Computed values

Calculations on the reaction Si2H6* → 2 SiH3* on W(110) with rev-vdW-DF2 (remark: it probably has a faster way to split) yield a Si-Si distance in the transition state (breaking bond) of 3.86 Å, a magnitude of the transition state's imaginary frequency (rigid slab) of 227 cm-1, a net Bader charge on the adsorbate in the transition state of -0.83 e and a zero-point correction to the forward barrier of 0.00 eV.

Calculations on the reaction SiH3SiHSiH3* → SiH3SiH* + SiH3* on Si-terminated C49-TiSi2(021) (axes a < c < b) with rev-vdW-DF2 (remark: the saddle has no imaginary mode on a rigid slab) yield a Si-Si distance in the transition state (breaking bond) of 2.67 Å, a net Bader charge on the adsorbate in the transition state of -0.52 e and a zero-point correction to the forward barrier of -0.04 eV.

Calculations on Si$_3$H$_8$* → SiH$_3$SiH$_2$* + SiH$_3$* on Si-terminated TaSi$_2$(10$\bar{1}$2) with rev-vdW-DF2 (remark: the barrier may be too low, as DFT didn't follow the whole path; it probably has a faster way to split; an earlier saddle may be higher) yield a Si-Si distance in the transition state (breaking bond) of 3.52 Å, a magnitude of the transition state's imaginary frequency (rigid slab) of 107 cm-1, a net Bader charge on the adsorbate in the transition state of -0.83 e and a zero-point correction to the forward barrier of -0.06 eV.

With rev-vdW-DF2, we obtain for SiH$_3$SiH$_2$SiH$_2$* → SiH$_2$SiH$_2$* + SiH$_3$* on Si-terminated NbSi$_2$(10$\bar{1}$2) a Si-Si distance in the transition state (breaking bond) of 2.66 Å, a magnitude of the transition state's imaginary frequency (rigid slab) of 58 cm-1, a net Bader charge on the adsorbate in the transition state of -0.81 e and a zero-point correction to the forward barrier of -0.03 eV.

With rev-vdW-DF2, we obtain for SiH$_3$SiH$_2$SiH$_2$* dissociation to SiH$_2$SiH$_2$* + SiH$_3$* on Si-terminated MoSi$_2$(112) (tetragonal phase) a Si-Si distance in the transition state (breaking bond) of 2.60 Å, a magnitude of the transition state's imaginary frequency (rigid slab) of 168 cm-1, a net Bader charge on the adsorbate in the transition state of 0.04 e and a zero-point correction to the forward barrier of -0.03 eV.

With rev-vdW-DF2, we obtain for the bond scission of adsorbed SiSiSi that gives Si$_2$* and Si* on rhodium (111) a Si-Si distance in the transition state (breaking bond) of 3.42 Å, a magnitude of the transition state's imaginary frequency (rigid slab) of 108 cm-1, a net Bader charge on the adsorbate in the transition state of 2.22 e and a zero-point correction to the forward barrier of -0.01 eV.

With rev-vdW-DF2, we obtain for the reaction Si2H6* → 2 SiH3* on Si-terminated ZrSi2(021) (axes c < a < b) (remark: DFT didn't follow the whole path) a Si-Si distance in the transition state (breaking bond) of 2.37 Å, a magnitude of the transition state's imaginary frequency (rigid slab) of 33 cm-1, a net Bader charge on the adsorbate in the transition state of -0.12 e and a zero-point correction to the forward barrier of -0.02 eV.

With rev-vdW-DF2, we obtain for breakdown of Si$_2$ already adsorbed on mixed aluminum/iridium-terminated IrAl(110) into 2 adsorbed silicon atoms (remark: the saddle is mainly another motion than the bond's breaking) a Si-Si distance in the transition state (breaking bond) of 2.68 Å, a magnitude of the transition state's imaginary frequency (rigid slab) of 65 cm-1, a net Bader charge on the adsorbate in the transition state of 0.70 e and a zero-point correction to the forward barrier of -0.01 eV.